[G₀W₀@r2SCAN] ordered TlI0.4Cl0.6 (C2/m): theoretical G0W0 band gap = 3.65 eV